Y in place of Hf paired with a vacancy of O at the 180° domain wall on (010) in polar orthorhombic (Pca21) HfO2, with the tetragonal pattern reversed and the polar layers in register, which is locally Pbca, charge +1, defect at (0, 0, 0) and (0.25, -0.25, -0.25) of the non-polar parent's cell, 3-fold O site, one defect per 53 Å² of wall, wall moving with oxygen crossing the cation plane by HSE06 on r2SCAN+rVV10 geometries (remark: not checked against measurements; the defect partly reverses its neighbours; the defect changes its form as the wall passes; a layer can be half reversed, so the wall's places are only nominal; a lower path may be missing; uncorrected for its images' field, which can attract the wall) -> domain-wall step barrier through the defect, easier direction 1.220 eV, activation energy of the single wall step that crosses the defect, taken in the harder direction 1.377 eV, overall energy barrier for the domain wall to pass the defect, easier direction 1.414 eV, overall barrier to wall passage through the defect, higher-barrier direction 1.513 eV
B solute at the fcc Rh Σ5 (001) twist grain boundary, 0.72 nm² per solute atom by RPBE (remark: only its sign in r2SCAN was checked against measurements) -> ΔW_sep per solute atom (Rice-Wang), solute at the most stable site of either fracture surface, negative for embrittlement -0.17 eV
N₂H₄(ads) on O-precovered Mo(110) with an O areal density of 8.0 × 10^14 cm⁻², supercell area of 1.12 nm² by rev-vdW-DF2 -> smallest bond length between N of the adsorbate and Mo of the surface 2.31 angstrom, N–H bond distance in the adsorbate 1.03 angstrom, adsorbate N–N bond length 1.47 angstrom
unsupported (100) nanosheet comprising 2 cationic layers of orthorhombic Pbcn-ZrO₂, clean slab, indexed to a 5.0 × 5.6 × 5.2 Å bulk cell by r2SCAN+rVV10 (remark: not checked against measurements; the Pbcn crystal isn't quite a minimum; the film left that phase as it relaxed, and what it became depends on the search) -> mean cation–O bond length for 2-coordinate O at the surface 2.04 angstrom, average q_Bader of surface O bound to 2 cations -1.30 e, mean cation–O bond length for 3-coordinate O at the surface 2.06 angstrom, average q_Bader of surface O bound to 3 cations -1.31 e
loss of CO from gas-phase RuF(CO)⁺ to form RuF⁺ by ωB97M-V//ωB97X-D3(BJ) (remark: not checked against measurements; a ground state's spin is unsure) -> dissociation energy D_0 1.42 eV
gas-phase dissociative ionization e⁻ + WO2Et2 → W(O)Et2⁺ (rearranged) + O + 2 e⁻ by PBE0-D3(BJ)//ωB97X-D3(BJ) (remark: not checked against measurements) -> thermochemical threshold at 0 K 13.88 eV
TiO₂ (anatase, 8 f.u.) with 2 of the Ti sites occupied by Y and 1 of the O sites vacant, minimum-energy configuration among those examined, symmetry P1, at zero applied stress, ideal anatase axes ordered a ≤ b by r2SCAN+rVV10 (remark: this method missed its lab check; the anatase cell is probably only metastable; the anatase cell is partly reconstructed) -> soft-mode frequency along the a axis 427 1/cm, frequency of the soft mode polarized along b 128 1/cm, wavenumber of the soft transverse optical phonon polarised along c 254 1/cm, soft-mode fraction of the ionic dielectric tensor component ε_ion,aa 0.08, fractional soft-mode contribution to ε_ion along b 0.24, soft-mode fraction of the ionic dielectric tensor component ε_ion,cc 0.09
a-InGaZnO (In:Ga:Zn = 1:3:6), O atom (bonded to 1 Ga and 3 Zn; 2.81 Å from the defect) at an O vacancy (charge 0; the missing O was bonded to 1 Ga and 2 Zn; nearest metals Ga at 1.5 Å, Zn at 1.6 Å, Zn at 2.6 Å, Ga at 2.9 Å and Zn at 3.7 Å) by HSE06 on r2SCAN geometries (remark: such values missed their lab check; a learned potential made the glass; includes a lasting rearrangement of the glass; the sign means little, as η is near 1) -> C_Q (e²qQ/h) of ¹⁷O 2.10 MHz
β-Si₃N₄(0001) (NH₂: 6.0 nm⁻², NH: 6.0 nm⁻²), etch step (*N)ZrF3 + H2O(g) → *NH + ZrF3(OH)(g) (H2O breaking the last Zr-N back bond; once the site has reacted with 2 HF; Zr in place of the reacting Si atom; the site also has a dative bond to *NH2), cell area 1.50 nm² by r2SCAN+rVV10 -> E_HOMO − E_vac of the slab before reaction -5.08 eV, E_LUMO − E_vac of the slab before reaction -1.20 eV, vacuum-aligned highest occupied level of the product slab, free of gaseous products -4.27 eV, slab LUMO energy vs. vacuum after reaction, with any gas-phase product removed -0.55 eV
amorphous HfO₂ with 6.7 OH per 100 Å² of surface, reaction GeH4 → GeH3* + H*, 10 Pa gas pressure, 1.19 nm² cell by transition-state theory on HSE06-D3(BJ)//r2SCAN+rVV10 (remark: r2SCAN+rVV10 missed its lab check on sticking probabilities; one patch of a glass that a learned potential made; with estimated vibrations) -> log10 of the forward rate constant from the adsorbed state (s⁻¹) at 250 °C -2.6
otherwise bare GaN(101̄0), reaction CH3* + H* → CH2* + H2(g) (elimination from an adsorbed fragment; the group's H leaves with the other site's H) at two bonded surface atoms (Ga-CH3 and N-H), 1.32 nm² supercell by transition-state theory on RPBE//r2SCAN+rVV10 (remark: not checked against measurements) -> log10 k (k in s⁻¹) at 700 °C -8.3, log10 k (k in s⁻¹) at 900 °C -4.6, log10 k (k in s⁻¹) at 1100 °C -1.9
bare C54-TiSi₂(001) slab, reaction [C4H7O]* + Hf(NMe2)4 → NMe2* + [C4H7O]Hf(NMe2)3* (Hf(NMe2)4 = tetrakis(dimethylamido)hafnium) at a full inhibitor layer of butanal (bound by butanal → C4H7O* + H*; 3.8 per nm²), less one molecule per cell,, 10 Pa gas pressure, 1.57 nm² cell by transition-state theory on r2SCAN+rVV10 (remark: not checked against measurements; an unconfirmed saddle; the product can fall back, so it assumes a further step that takes 1 s; the slab has a lower form; with estimated vibrations) -> log10 of net reaction events per site per second at 150 °C, disregarding competing reactions -15.3, log10 of net reaction events per site per second at 250 °C, disregarding competing reactions -16.0, log10 of net reaction events per site per second at 350 °C, disregarding competing reactions -16.4
structural model 4 of the Si(001)/SiO₂ interface, Si dangling bond (backed by three Si, a centre of the Pb family) near the interface, depth in Si = 1.3 Å, relative to interface 1 by HSE06 (remark: one site in one model) -> total spin magnetization in charge state +1 0.00 μB, closest-neighbor bond length of the Si atom, to another Si, charge state +1 2.306 angstrom, atomic charge of Si in the intrinsic atomic orbital basis, charge state +1 0.15 e
clean ruthenium (0001) surface, reaction Ru(dmbd)(CO)3 → C9H9O3Ru* + H* (by C-H scission; Ru(dmbd)(CO)3 = tricarbonyl(2,3-dimethylbutadiene)ruthenium) at a full inhibitor layer of butanethiol (bound by BuSH → C4H9S* + ½ H2; 5.7 per nm²), surface cell area 1.57 nm² by rev-vdW-DF2//r2SCAN+rVV10 (remark: not checked against measurements; a structure isn't fully relaxed; from a constrained structure, not a true saddle) -> apparent barrier (transition state vs. separated reactants) 6.70 eV, activation barrier from the adsorbed state 7.09 eV, shift of the transition-state energy by the inhibitor, inhibited less uninhibited surface, each at its best site 9.88 eV
Cl replacing Ru at the Σ7 (321) symmetric tilt boundary about [1̄11] in CsCl-type RuAl, substitutional at a Ru site 2.7 Å from the GB plane, one solute per 1.00 nm² by r2SCAN (remark: not checked against measurements) -> segregation energy relative to a substitutional site in bulk RuAl (negative = favorable segregation) -0.69 eV
α-cristobalite SiO2(101) with 4.9 single silanols per nm², band of the O-H stretch of hydrogen-bonded OH bonded to Si (one mode per cell) at the reacting site after the step O-HfCl3* + H2O → O-HfCl2(OH)* + HCl (earlier: HfCl4 binds at O-H and loses Cl as HCl), 1.6 nm² cell by PBEsol (remark: the product may have lower forms) -> average length of the stretching bonds 1.000 angstrom
hydroxylated wurtzite ZnO(0001), with 5.6 bridging OH per nm², surface Zn atom (bonded to 3 O, and to N of the adsorbate; 0.7 Å below the adsorbate-free surface's top heavy atom) beside the adsorbed product of the step O-H* + Hf(NMe2)4 → O-Hf(NMe2)3* + HNMe2, coverage 0.92 per nm² by PBEsol ΔSCF on r2SCAN+rVV10 geometries (remark: its lab check passed, but had no case like this; the slab has an unscreened polarization field; the slab's own field lowers the top's lines by roughly 0.2 eV against the substrate's; its calibration, in a metal, may not carry over; the product may have lower forms) -> BE(Zn 2p3/2) relative to E_vac of the surface prior to adsorption (single-line experimental calibration) 1024.01 eV
breakdown of Al(CH₃)₂F already adsorbed on Al/Ni-terminated NiAl(110) into Al(CH₃)F* and CH₃* by harmonic transition-state theory on rev-vdW-DF2 (remark: this method missed its lab check on barriers) -> log10 of the rate constant of the forward reaction in s⁻¹ at 200 °C 9.7, log10 of the rate constant of the forward reaction in s⁻¹ at 300 °C 10.2, log10 of the rate constant of the forward reaction in s⁻¹ at 400 °C 10.5, base-10 logarithm of the per-site reverse rate constant in s⁻¹ at 300 °C and unit coverages 11.0, log10 γ at 300 °C, γ = reaction probability per gas-surface collision 0.0
reaction CHNH2* → CNH2* + H* on Si-terminated ZrSi2(021) (axes c < a < b) by rev-vdW-DF2 (remark: not checked against measurements) -> ΔE of reaction with adsorbates at infinite separation 0.27 eV
S-adsorbed Ir(111) (θ = 5.2 S/nm², initially adsorbate-free surface), 0.76 nm² supercell by r2SCAN+rVV10 (remark: from a provisional projection) -> back-bond strength as mean ICOHP before modification, Ir–Ir bonds that stay intact at surface Ir bonding to 1 added S -1.53 eV, mean ICOHP of the intact Ir–Ir back bonds after modification, for surface Ir bonded to 1 added S -1.41 eV
Al₂O₃ with an amorphous structure, reaction Al-O + NH3 → Al-NH2 + H-O of one molecule with one Al-O bond, bond selected as typical, Al–O distance 1.82 Å, first shell of 5 O for the attacked Al and 3 Al for the leaving O, Al–O–Al angles involving the bond 118°, 132° by r2SCAN+rVV10 (remark: this method missed its lab check on reaction energies; a learned potential made the glass; other bonds change too; the search is unsure in glasses with a metal; the attacked bond doesn't fully break) -> E(product) − E(empty glass) − E(free molecule) 1.73 eV
gaseous triethylamine (NEt3), N atom (bonded to 3 C), gas phase, single molecule by r2SCAN ΔSCF on r2SCAN+rVV10 geometries -> N 1s core ionization energy (vacuum-level reference, calibrated using one measured peak) 404.17 eV, N 1s core-level shift with respect to N bound to 3 H atoms in gaseous NH₃ -1.35 eV, initial-state contribution to the N 1s core-level shift relative to N bonded to 3 H in gas-phase NH₃ 0.27 eV, screening term in ΔEB(N 1s) relative to N bound to 3 H in NH₃(g) -1.62 eV
AlFI₂ adsorbed on RhAl(110) exposing both Al and Rh atoms by optB88-vdW//rev-vdW-DF2 (remark: the same calculation in rev-vdW-DF2 missed its lab check on binding energies; a bond is so stretched that an adsorbate may be little more than its pieces; some starts fell apart, so it may be short-lived) -> harmonic Gibbs free energy of adsorption at 10 Pa and 200 °C -1.68 eV, harmonic Gibbs free energy of adsorption at 10 Pa and 300 °C -1.42 eV, harmonic Gibbs free energy of adsorption at 10 Pa and 400 °C -1.16 eV
Zr₂Al₂O₇ with an amorphous structure, reaction Zr-O + H2O → Zr-OH + H-O of one molecule with one Zr-O bond, for cleavage of one typical Zr–O bond of length 2.28 Å, Zr center bound to 8 O, departing O bound to 2 Al and 2 Zr, angles at O of 99°, 102° and 135° to the bond by PBE0-D3(BJ) on r2SCAN+rVV10 geometries (remark: barely checked against measurements; a learned potential made the glass; other bonds change too; probably about 0.2 eV too low, to judge by coupled cluster on molecules; the search is unsure in glasses with a metal; the highest of 2 saddles; the attacked bond doesn't fully break; a higher saddle may lie on the way) -> energy of the transition state with respect to the separated reactants (free molecule and glass) 2.01 eV, transition-state energy above the molecule's lowest state beside the bond 0.20 eV